First-principles data

Task: estimate the r2SCAN result for Bi impurity at the Σ9 (221)[1-10] symmetric tilt grain boundary in face-centered cubic Cu (one solute atom per 0.77 nm²) (remark: not checked against measurements).
Answer: FS segregation energy with the solute in its most stable site on either fracture surface, substitutional site in bulk Cu as zero (negative = bound) -3.13 eV